First-principles data

DD-r2SCANH predicts that divanadium pentoxide (V<sub>2</sub>O<sub>5</sub>) [C2/m] has a lowest direct band-to-band transition energy minus band gap in DD-r2SCANH of 0.20 eV.
DFT-HSE06 gives BeNiAlO<sub>4</sub> [P2<sub>1</sub>/c] a max. atomic moment of 0.89 Bohr magnetons, a magnetic polarization J of 0.00 T and an energy by which FM order is favored over the best competing order of -186 meV per magnetic atom.
DFT-HSE06 gives Ba2ZnUO6 [Fm-3m] a computed band-gap energy of 3.62 eV.
DFT-r2SCAN gives Ba<sub>2</sub>SnMo<sub>2</sub>N<sub>4</sub> [P2<sub>1</sub>] a total magnetic moment per atom of 0.00 μB/atom.